compound, space group, system, theory, remark, result
yttrium disilicate, P2_1/m, Zr_Y center, HSE, -, (0/+) thermodynamic transition level above the valence band edge 5.22 eV; (0/+) thermodynamic transition level below the conduction band edge 1.85 eV; (3-/2-) thermodynamic transition level above the valence band edge 6.60 eV; (3-/2-) thermodynamic transition level below the conduction band edge 0.47 eV
Ba2B4Se13, P2_1/c, "F_Se center, 4e site (0.46, 0.23, 0.94)", r2SCAN with HSE06 band edges, -, zero-phonon line for electron capture in charge state 0 1.35 eV; relaxation energy for electron capture in charge state 0 0.63 eV; mean phonon energy of the q → q − 1 electron-capture transition with q = 0 27 meV; lower bound to the Huang-Rhys S factor for electron capture at a centre in charge state 0 23.0; classical barrier for nonradiative electron capture in the 0 charge state 0.21 eV; PL peak position for radiative electron capture by the 0 charge state 0.72 eV
c-indium oxide, -, F_i center, r²SCAN, F_i can rearrange into a lower defect, (-/0) thermodynamic transition level above the valence band edge 0.29 eV
PuHIBr, R3m, -, HSE, -, computed band gap energy Eg of the free-standing monolayer 2.88 eV